First-principles data

Crystal & Case & Theory & Remark & d_min(Sn_ads-O_surf) [Å] & Shortest H···N hydrogen-bond distance (surface O-H donor) [Å] & Largest change in d(Sn–N) from the free to the adsorbed molecule [Å] & Largest change in d(C–N) from the free to the adsorbed molecule [Å] \\
\hline
Sn(NMe2)4 adsorbed on hydroxylated wurtzite ZnO(10-10), with 3.0 terminal OH, 3.0 bridging OH and 3.0 H2O per nm² & coverage 0.75 per nm², intact & r2SCAN+rVV10 & at best metastable, as a reacted form is lower in r2SCAN+rVV10 & 2.71 & 1.84 & 0.054 & 0.014 \\